First-principles data

Sr2ZnP2 in Ibam; MACE-MPA-0 (machine-learned potential); cell volume per atom: 25.4 Å^3/atom
Al5GaSe6 in Cm; rVV10 (remark: doubtful: it relaxed to a cell whose proportions differ from the given one's by over 8%); cell volume per atom: 25.8 Å^3/atom
rhombohedral Ba2Bi2NiO12Te2 in No. 148; HSE06; cell volume per atom: 13.6 Å^3/atom
orthorhombic AlHf3P in No. 63; MACE-MPA-0 (machine-learned potential); cell volume per atom: 19.6 Å^3/atom